Relaxed structures from a DFT study of the reaction Mg(C5H5)2(g) → MgC5H5* + C5H5* (dissociative adsorption; MgC5H5 goes to the N atom and C5H5 to the In atom) at two top atoms that face each other across a trough (bare In and bare N) on clean InN(11-20)

They can include metastable forms and reference structures, such as a clean host or a free molecule. Learned potentials proposed many of the starting structures, and made any amorphous part.

A slab (C10H26In40MgN40), relaxed in r2SCAN+rVV10 with the first 32 atoms held:
117
Lattice="12.2549 0 0 0 11.4112 0 0 0 27.5" pbc="T T F"
H 4.277 2.294 6
H 10.405 2.294 6
H 1.85 5.147 6
H 7.978 5.147 6
H 4.277 8 6
H 10.405 8 6
H 1.85 10.852 6
H 7.978 10.852 6
H 1.5 2.487 6.607
H 7.627 2.487 6.607
H 4.628 5.34 6.607
H 10.755 5.34 6.607
H 1.5 8.193 6.607
H 7.627 8.193 6.607
H 4.628 11.046 6.607
H 10.755 11.046 6.607
In 1.021 0 7.436
In 7.149 0 7.436
N 1.021 2.165 7.436
N 7.149 2.165 7.436
In 5.106 2.853 7.436
In 11.234 2.853 7.436
N 5.106 5.018 7.436
N 11.234 5.018 7.436
In 1.021 5.706 7.436
In 7.149 5.706 7.436
N 1.021 7.87 7.436
N 7.149 7.87 7.436
In 5.106 8.558 7.436
In 11.234 8.558 7.436
N 5.106 10.723 7.436
N 11.234 10.723 7.436
In 4.06 0.037 9.189
In 10.177 0.037 9.193
N 4.113 2.201 9.228
N 10.237 2.201 9.234
In 2.071 2.891 9.192
In 8.194 2.886 9.211
N 8.136 5.049 9.235
N 2.017 5.052 9.226
In 4.058 5.746 9.19
In 10.177 5.741 9.193
N 4.111 7.905 9.226
N 10.237 7.904 9.227
In 2.071 8.597 9.193
In 8.198 8.604 9.196
N 2.018 10.759 9.224
N 8.136 10.77 9.243
N 5.104 10.761 10.934
In 0.996 0.04 10.965
In 7.144 0.035 11.025
N 1.038 2.209 10.962
N 7.183 2.209 11.012
In 5.141 2.912 10.957
In 11.244 2.896 10.984
N 5.099 5.073 10.951
N 11.202 5.062 10.967
In 0.995 5.751 10.965
In 7.147 5.758 10.998
N 1.035 7.917 10.96
N 7.193 7.926 10.977
In 5.141 8.599 10.963
In 11.242 8.602 10.977
N 11.201 10.77 10.964
In 4.101 0.024 12.745
N 4.107 2.183 12.721
N 2.053 5.046 12.724
N 4.101 7.909 12.738
N 2.064 10.756 12.716
In 10.198 0.026 12.794
N 10.222 2.192 12.789
In 2.08 2.892 12.757
In 8.194 2.885 12.818
N 8.165 5.037 12.777
In 10.192 5.739 12.789
In 4.081 5.753 12.766
N 10.211 7.902 12.769
In 2.08 8.6 12.76
In 8.178 8.616 12.816
N 8.153 10.796 12.826
In 0.912 0.17 14.303
In 5.231 3.003 14.304
In 11.463 3.02 14.322
In 0.89 5.87 14.31
In 11.461 8.701 14.307
In 5.287 8.765 14.306
In 6.983 5.821 14.399
N 1.112 2.212 14.542
N 5.045 5.038 14.514
N 11.242 5.061 14.528
N 1.111 7.907 14.541
N 7.153 7.885 14.533
N 11.284 10.741 14.493
N 5.078 10.81 14.495
In 7.066 0.108 14.577
N 7.189 2.266 14.673
H 9.044 6.12 15.894
H 7.727 9.581 16.191
H 10.002 11.023 16.202
Mg 7.869 2.823 16.505
C 8.603 5.439 16.613
C 7.839 10.591 16.587
C 9.08 11.285 16.708
H 6.481 6.128 16.885
C 7.29 5.458 17.147
H 10.428 4.343 17.243
C 9.367 4.506 17.362
C 6.888 11.263 17.421
C 8.896 0.946 17.58
H 5.856 10.973 17.556
C 7.526 0.932 18.025
H 9.691 1.572 17.961
C 7.235 4.528 18.209
C 8.533 3.996 18.383
H 7.088 1.572 18.78
H 6.377 4.34 18.838
H 8.833 3.316 19.167

A slab (C10H26In40MgN40), relaxed in r2SCAN+rVV10 with the first 32 atoms held:
117
Lattice="12.2549 0 0 0 11.4112 0 0 0 27.5" pbc="T T F"
H 4.277 2.294 6
H 10.405 2.294 6
H 1.85 5.147 6
H 7.978 5.147 6
H 4.277 8 6
H 10.405 8 6
H 1.85 10.852 6
H 7.978 10.852 6
H 1.5 2.487 6.607
H 7.627 2.487 6.607
H 4.628 5.34 6.607
H 10.755 5.34 6.607
H 1.5 8.193 6.607
H 7.627 8.193 6.607
H 4.628 11.046 6.607
H 10.755 11.046 6.607
In 1.021 0 7.436
In 7.149 0 7.436
N 1.021 2.165 7.436
N 7.149 2.165 7.436
In 5.106 2.853 7.436
In 11.234 2.853 7.436
N 5.106 5.018 7.436
N 11.234 5.018 7.436
In 1.021 5.706 7.436
In 7.149 5.706 7.436
N 1.021 7.87 7.436
N 7.149 7.87 7.436
In 5.106 8.558 7.436
In 11.234 8.558 7.436
N 5.106 10.723 7.436
N 11.234 10.723 7.436
In 4.055 0.046 9.188
In 10.18 0.042 9.191
N 4.124 2.207 9.244
N 10.235 2.203 9.234
In 2.075 2.889 9.195
In 8.19 2.887 9.217
N 8.143 5.05 9.23
N 2.017 5.051 9.225
In 4.057 5.741 9.186
In 10.183 5.741 9.192
N 4.111 7.904 9.223
N 10.238 7.905 9.227
In 2.072 8.597 9.192
In 8.198 8.596 9.195
N 2.014 10.76 9.229
N 8.14 10.761 9.232
N 5.1 5.06 10.935
In 0.991 0.048 10.969
In 7.128 0.049 10.976
N 1.032 2.214 10.961
N 7.187 2.215 11.025
In 5.134 2.898 11.013
In 11.233 2.897 10.993
N 11.209 5.064 10.96
In 1.001 5.747 10.969
In 7.141 5.745 10.982
N 1.038 7.916 10.958
N 7.181 7.918 10.974
In 5.131 8.606 10.96
In 11.249 8.607 10.972
N 5.084 10.771 10.951
N 11.197 10.775 10.967
N 2.048 5.04 12.738
In 4.081 5.728 12.742
N 4.079 7.889 12.715
N 2.023 10.759 12.746
In 4.049 0.039 12.756
In 10.193 0.051 12.786
N 4.115 2.196 12.782
N 10.209 2.213 12.797
In 2.079 2.879 12.762
N 8.181 5.041 12.767
In 10.206 5.746 12.78
N 10.219 7.909 12.755
In 2.064 8.602 12.765
In 8.195 8.609 12.791
N 8.157 10.78 12.772
In 8.163 2.891 12.868
In 6.922 0.137 14.325
In 0.844 0.168 14.333
In 11.462 3.038 14.339
In 0.878 5.892 14.311
In 6.964 5.879 14.309
In 5.279 8.667 14.289
In 11.428 8.721 14.321
N 1.1 2.205 14.537
N 5.079 5.078 14.483
N 11.232 5.083 14.525
N 1.085 7.932 14.543
N 5.047 10.701 14.482
N 11.198 10.758 14.536
In 5.083 2.983 14.554
N 7.204 7.92 14.554
N 7.112 2.208 14.654
H 10.284 1.323 15.691
H 3.009 2.566 16.147
H 10.087 4.046 16.355
H 4.296 0.25 16.587
C 9.892 1.804 16.584
Mg 7.607 2.345 16.642
C 4.002 2.465 16.585
C 9.767 3.18 16.926
C 4.598 1.22 16.953
H 4.488 4.552 17.236
C 4.71 3.497 17.287
C 9.361 1.036 17.65
H 9.338 11.368 17.687
C 5.656 1.476 17.821
C 5.726 2.902 18.031
C 9.172 3.243 18.213
H 6.242 0.729 18.339
C 8.922 1.928 18.654
H 6.363 3.41 18.741
H 8.968 4.152 18.761
H 8.466 1.65 19.593

A slab (C10H26In40MgN40), relaxed in r2SCAN+rVV10 with the first 32 atoms held:
117
Lattice="12.2549 0 0 0 11.4112 0 0 0 27.5" pbc="T T F"
H 4.277 2.294 6
H 10.405 2.294 6
H 1.85 5.147 6
H 7.978 5.147 6
H 4.277 8 6
H 10.405 8 6
H 1.85 10.852 6
H 7.978 10.852 6
H 1.5 2.487 6.607
H 7.627 2.487 6.607
H 4.628 5.34 6.607
H 10.755 5.34 6.607
H 1.5 8.193 6.607
H 7.627 8.193 6.607
H 4.628 11.046 6.607
H 10.755 11.046 6.607
In 1.021 0 7.436
In 7.149 0 7.436
N 1.021 2.165 7.436
N 7.149 2.165 7.436
In 5.106 2.853 7.436
In 11.234 2.853 7.436
N 5.106 5.018 7.436
N 11.234 5.018 7.436
In 1.021 5.706 7.436
In 7.149 5.706 7.436
N 1.021 7.87 7.436
N 7.149 7.87 7.436
In 5.106 8.558 7.436
In 11.234 8.558 7.436
N 5.106 10.723 7.436
N 11.234 10.723 7.436
In 4.055 0.046 9.188
In 10.18 0.043 9.19
N 4.124 2.207 9.244
N 10.235 2.204 9.234
In 2.075 2.89 9.195
In 8.191 2.887 9.217
N 8.143 5.05 9.23
N 2.017 5.051 9.225
In 4.057 5.741 9.187
In 10.183 5.741 9.192
N 4.111 7.904 9.223
N 10.237 7.905 9.227
In 2.072 8.597 9.192
In 8.198 8.596 9.195
N 2.014 10.76 9.229
N 8.14 10.761 9.232
N 5.1 5.06 10.936
In 0.99 0.049 10.968
In 7.128 0.049 10.976
N 1.032 2.214 10.96
N 7.189 2.215 11.025
In 5.135 2.898 11.013
In 11.232 2.898 10.995
N 11.209 5.064 10.96
In 1.001 5.747 10.968
In 7.142 5.745 10.982
N 1.037 7.916 10.957
N 7.181 7.918 10.974
In 5.131 8.606 10.96
In 11.248 8.607 10.972
N 5.084 10.772 10.952
N 11.197 10.775 10.966
N 2.048 5.041 12.738
In 4.081 5.729 12.742
N 4.078 7.889 12.715
N 2.022 10.759 12.746
In 4.048 0.039 12.755
In 10.194 0.052 12.784
N 4.115 2.196 12.781
N 10.213 2.216 12.802
In 2.079 2.879 12.761
N 8.181 5.041 12.768
In 10.206 5.745 12.78
N 10.219 7.908 12.755
In 2.064 8.603 12.764
In 8.195 8.608 12.792
N 8.158 10.779 12.771
In 8.166 2.89 12.869
In 6.92 0.136 14.322
In 0.843 0.169 14.333
In 11.469 3.039 14.349
In 0.879 5.895 14.31
In 6.962 5.879 14.309
In 5.278 8.667 14.29
In 11.428 8.721 14.32
N 1.107 2.204 14.54
N 5.076 5.079 14.485
N 11.235 5.085 14.524
N 1.086 7.934 14.544
N 5.044 10.702 14.484
N 11.197 10.758 14.535
In 5.082 2.984 14.55
N 7.202 7.92 14.554
N 7.108 2.207 14.651
H 10.22 1.359 15.616
H 3.027 2.557 16.157
H 10.024 4.077 16.307
C 9.874 1.83 16.532
H 4.318 0.245 16.599
Mg 7.595 2.345 16.64
C 4.02 2.458 16.595
C 9.737 3.205 16.885
C 4.618 1.215 16.965
H 4.502 4.548 17.244
C 4.725 3.493 17.297
C 9.393 1.048 17.611
H 9.387 11.379 17.639
C 5.674 1.474 17.835
C 5.741 2.9 18.043
C 9.188 3.249 18.193
H 6.261 0.729 18.356
C 8.973 1.928 18.633
H 6.378 3.41 18.753
H 8.989 4.15 18.754
H 8.553 1.638 19.585

A slab (C10H26In40MgN40), relaxed in r2SCAN+rVV10 with the first 32 atoms held:
117
Lattice="12.2549 0 0 0 11.4112 0 0 0 27.5" pbc="T T F"
H 4.277 2.294 6
H 10.405 2.294 6
H 1.85 5.147 6
H 7.978 5.147 6
H 4.277 8 6
H 10.405 8 6
H 1.85 10.852 6
H 7.978 10.852 6
H 1.5 2.487 6.607
H 7.627 2.487 6.607
H 4.628 5.34 6.607
H 10.755 5.34 6.607
H 1.5 8.193 6.607
H 7.627 8.193 6.607
H 4.628 11.046 6.607
H 10.755 11.046 6.607
In 1.021 0 7.436
In 7.149 0 7.436
N 1.021 2.165 7.436
N 7.149 2.165 7.436
In 5.106 2.853 7.436
In 11.234 2.853 7.436
N 5.106 5.018 7.436
N 11.234 5.018 7.436
In 1.021 5.706 7.436
In 7.149 5.706 7.436
N 1.021 7.87 7.436
N 7.149 7.87 7.436
In 5.106 8.558 7.436
In 11.234 8.558 7.436
N 5.106 10.723 7.436
N 11.234 10.723 7.436
In 4.057 0.038 9.192
In 10.184 0.042 9.191
N 4.11 2.2 9.224
N 10.245 2.208 9.237
In 2.069 2.889 9.189
In 8.205 2.89 9.192
N 2.015 5.053 9.228
N 8.146 5.054 9.234
In 4.056 5.745 9.191
In 10.188 5.745 9.208
N 4.11 7.905 9.228
N 10.249 7.907 9.245
In 2.067 8.598 9.195
In 8.206 8.593 9.196
N 2.018 10.758 9.223
N 8.145 10.756 9.227
N 1.027 2.204 10.938
In 0.988 0.039 10.96
In 7.139 0.042 10.974
N 7.179 2.212 10.963
In 5.132 2.896 10.963
In 11.242 2.895 11.007
N 5.088 5.065 10.963
N 11.198 5.069 11.009
In 0.988 5.765 10.957
In 7.138 5.751 10.981
N 1.03 7.924 10.958
N 7.176 7.917 10.972
In 5.123 8.602 10.973
In 11.236 8.605 11.023
N 5.093 10.768 10.957
N 11.196 10.772 10.961
N 4.071 2.196 12.717
In 2.036 2.879 12.749
N 2.02 5.038 12.723
N 4.06 7.904 12.739
N 2.038 10.754 12.727
In 4.054 0.039 12.757
In 10.206 0.048 12.787
N 10.221 2.226 12.789
In 8.185 2.884 12.787
N 8.164 5.05 12.787
In 4.044 5.749 12.758
In 10.19 5.754 12.814
N 10.227 7.905 12.816
In 2.021 8.601 12.786
In 8.193 8.591 12.793
N 8.169 10.754 12.764
In 0.857 0.191 14.291
In 6.933 0.155 14.306
In 5.227 3.02 14.302
In 0.894 5.869 14.302
In 6.911 5.877 14.31
In 5.238 8.73 14.316
N 1.074 2.236 14.506
N 7.12 2.196 14.507
In 11.338 2.912 14.508
N 5.015 5.06 14.541
N 1.035 7.901 14.531
N 7.139 7.914 14.534
In 11.337 8.691 14.524
N 5.028 10.769 14.54
N 11.227 10.78 14.509
N 11.214 5.061 14.629
H 9.117 9.068 15.917
H 10.434 1.1 16.068
H 8.266 2.657 16.348
C 10.411 2.084 16.542
Mg 10.511 5.395 16.466
C 9.775 8.49 16.554
C 9.227 2.831 16.817
H 11.5 9.845 16.948
H 8.372 6.869 17.122
C 9.37 7.287 17.195
C 10.99 8.916 17.16
H 0.22 2.257 17.394
C 11.455 2.612 17.367
C 9.535 3.791 17.785
C 10.933 3.665 18.116
C 11.356 7.972 18.128
C 10.346 6.997 18.193
H 8.818 4.434 18.282
H 12.242 8.007 18.744
H 11.466 4.214 18.881
H 10.268 6.229 18.95

A slab (C10H26In40MgN40), relaxed in r2SCAN+rVV10 with the first 32 atoms held:
117
Lattice="12.2549 0 0 0 11.4112 0 0 0 27.5" pbc="T T F"
H 4.277 2.294 6
H 10.405 2.294 6
H 1.85 5.147 6
H 7.978 5.147 6
H 4.277 8 6
H 10.405 8 6
H 1.85 10.852 6
H 7.978 10.852 6
H 1.5 2.487 6.607
H 7.627 2.487 6.607
H 4.628 5.34 6.607
H 10.755 5.34 6.607
H 1.5 8.193 6.607
H 7.627 8.193 6.607
H 4.628 11.046 6.607
H 10.755 11.046 6.607
In 1.021 0 7.436
In 7.149 0 7.436
N 1.021 2.165 7.436
N 7.149 2.165 7.436
In 5.106 2.853 7.436
In 11.234 2.853 7.436
N 5.106 5.018 7.436
N 11.234 5.018 7.436
In 1.021 5.706 7.436
In 7.149 5.706 7.436
N 1.021 7.87 7.436
N 7.149 7.87 7.436
In 5.106 8.558 7.436
In 11.234 8.558 7.436
N 5.106 10.723 7.436
N 11.234 10.723 7.436
In 4.055 0.047 9.188
In 10.18 0.042 9.191
N 4.123 2.208 9.244
N 10.234 2.203 9.233
In 2.075 2.889 9.195
In 8.19 2.887 9.218
N 8.143 5.05 9.23
N 2.017 5.051 9.225
In 4.057 5.741 9.186
In 10.183 5.741 9.192
N 4.111 7.904 9.223
N 10.237 7.905 9.227
In 2.072 8.597 9.192
In 8.198 8.596 9.196
N 2.014 10.76 9.229
N 8.14 10.761 9.233
N 5.1 5.06 10.935
In 0.991 0.048 10.969
In 7.128 0.049 10.977
N 1.032 2.214 10.961
N 7.187 2.215 11.025
In 5.134 2.899 11.013
In 11.233 2.897 10.992
N 11.209 5.064 10.96
In 1.001 5.747 10.969
In 7.141 5.745 10.982
N 1.038 7.916 10.958
N 7.181 7.918 10.974
In 5.131 8.606 10.96
In 11.249 8.607 10.972
N 5.084 10.772 10.951
N 11.197 10.775 10.966
N 2.048 5.041 12.738
In 4.081 5.729 12.742
N 4.079 7.89 12.715
N 2.024 10.759 12.746
In 4.05 0.04 12.756
In 10.193 0.05 12.785
N 4.115 2.197 12.782
N 10.208 2.213 12.796
In 2.08 2.88 12.762
N 8.181 5.041 12.767
In 10.205 5.747 12.779
N 10.219 7.909 12.755
In 2.064 8.602 12.765
In 8.195 8.609 12.791
N 8.157 10.78 12.772
In 8.163 2.891 12.868
In 6.924 0.137 14.327
In 0.844 0.169 14.332
In 11.461 3.04 14.335
In 0.877 5.892 14.311
In 6.965 5.879 14.31
In 5.28 8.668 14.29
In 11.428 8.721 14.321
N 1.098 2.206 14.537
N 5.08 5.078 14.482
N 11.231 5.084 14.526
N 1.086 7.931 14.543
N 5.048 10.702 14.482
N 11.199 10.758 14.534
In 5.083 2.983 14.554
N 7.204 7.92 14.555
N 7.112 2.209 14.654
H 10.286 1.316 15.696
H 3.009 2.567 16.147
H 10.105 4.035 16.366
H 4.296 0.251 16.589
C 9.893 1.794 16.59
Mg 7.611 2.346 16.642
C 4.003 2.466 16.584
C 9.778 3.17 16.935
C 4.598 1.221 16.953
H 4.491 4.554 17.231
C 4.711 3.499 17.285
C 9.355 1.027 17.652
H 9.326 11.359 17.686
C 5.656 1.478 17.821
C 5.727 2.903 18.029
C 9.18 3.235 18.22
H 6.244 0.731 18.339
C 8.921 1.92 18.658
H 6.365 3.412 18.74
H 8.978 4.143 18.769
H 8.462 1.644 19.596

A slab (C10H26In40MgN40), relaxed in r2SCAN+rVV10 with the first 32 atoms held:
117
Lattice="12.2549 0 0 0 11.4112 0 0 0 27.5" pbc="T T F"
H 4.277 2.294 6
H 10.405 2.294 6
H 1.85 5.147 6
H 7.978 5.147 6
H 4.277 8 6
H 10.405 8 6
H 1.85 10.852 6
H 7.978 10.852 6
H 1.5 2.487 6.607
H 7.627 2.487 6.607
H 4.628 5.34 6.607
H 10.755 5.34 6.607
H 1.5 8.193 6.607
H 7.627 8.193 6.607
H 4.628 11.046 6.607
H 10.755 11.046 6.607
In 1.021 0 7.436
In 7.149 0 7.436
N 1.021 2.165 7.436
N 7.149 2.165 7.436
In 5.106 2.853 7.436
In 11.234 2.853 7.436
N 5.106 5.018 7.436
N 11.234 5.018 7.436
In 1.021 5.706 7.436
In 7.149 5.706 7.436
N 1.021 7.87 7.436
N 7.149 7.87 7.436
In 5.106 8.558 7.436
In 11.234 8.558 7.436
N 5.106 10.723 7.436
N 11.234 10.723 7.436
In 4.059 0.034 9.193
In 10.179 0.036 9.193
N 4.109 2.196 9.222
N 10.238 2.2 9.233
In 2.07 2.893 9.191
In 8.197 2.895 9.201
N 2.019 5.053 9.227
N 8.134 5.057 9.243
In 4.061 5.748 9.193
In 10.177 5.742 9.195
N 4.111 7.909 9.227
N 10.238 7.905 9.228
In 2.071 8.596 9.193
In 8.197 8.598 9.197
N 2.017 10.758 9.225
N 8.138 10.764 9.237
In 5.136 2.91 10.946
In 1.002 0.044 10.967
In 7.141 0.042 11.005
N 1.04 2.212 10.963
N 7.182 2.215 10.995
In 11.247 2.899 10.98
N 5.095 5.069 10.952
N 11.209 5.064 10.967
In 1.005 5.748 10.972
In 7.144 5.75 11.023
N 1.039 7.915 10.961
N 7.182 7.919 10.971
In 5.137 8.604 10.966
In 11.246 8.602 10.976
N 5.097 10.769 10.951
N 11.207 10.771 10.966
N 4.106 2.186 12.716
N 2.069 5.051 12.738
N 4.093 7.911 12.738
N 2.059 10.755 12.728
In 4.097 0.025 12.773
In 10.198 0.031 12.788
N 10.216 2.197 12.783
In 2.082 2.894 12.759
In 8.19 2.907 12.792
N 8.149 5.066 12.814
In 10.185 5.738 12.785
In 4.108 5.758 12.78
N 10.216 7.901 12.762
In 2.07 8.598 12.765
In 8.181 8.599 12.795
N 8.166 10.771 12.785
In 0.89 0.158 14.308
In 11.473 3.016 14.312
In 5.257 3.051 14.254
In 0.883 5.877 14.307
In 5.268 8.734 14.318
In 11.433 8.71 14.318
In 7.039 0.046 14.484
N 1.112 2.199 14.539
N 5.124 5.082 14.508
N 11.24 5.052 14.52
N 1.087 7.916 14.542
N 5.057 10.781 14.537
N 11.246 10.754 14.521
N 7.155 2.178 14.579
In 7.081 5.904 14.556
N 7.186 7.983 14.573
H 8.651 4.238 15.399
H 8.068 9.948 16.197
C 8.314 4.753 16.3
H 10.205 0.121 16.379
Mg 7.767 2.417 16.47
H 6.114 4.278 16.739
C 8.08 10.939 16.657
C 9.267 0.286 16.897
H 10.269 5.6 16.864
C 7.114 4.478 17.116
C 9.257 5.373 17.164
C 7.074 0.008 17.554
H 6.065 11.039 17.624
C 8.999 1.205 17.922
C 7.625 1.036 18.325
H 9.71 1.883 18.378
C 7.367 5.014 18.379
C 8.672 5.543 18.411
H 7.13 1.578 19.118
H 6.639 5.075 19.177
H 9.137 6.007 19.269
